Simulation summary

Within r²SCAN+rVV10, a free-standing (001) slab of polar orthorhombic (Pca21) Hf0.5Zr0.5O2 with 3 cation layers (polar c axis, alternating Hf/Zr planes, (1×2) surface cell, 1 O²⁻ added to the positive face and as many removed from the negative face per 53 Å²) (remark: not checked against measurements; it may have no barrier to the lower form; only metastable) is found to have a specific surface energy (mean of both faces) of 2.2 J/m², a ΔE vs. bulk monoclinic (P21/c) of 1276.0 meV per cation, a ΔE above the lowest-energy configuration found for the same film of 269 meV per cation and an electron potential energy in vacuum outside the positive polar surface minus that outside the negative one of 0.75 eV.